Crystal  Functional  Valence-band edge of BaO above that of TeO2 [eV]  Conduction-band edge of BaO above that of TeO2 [eV]
tetragonal tellurium dioxide (100) with a cubic barium oxide (100) overlayer  r2SCAN+rVV10 with HSE06 band edges  0.877  -0.0219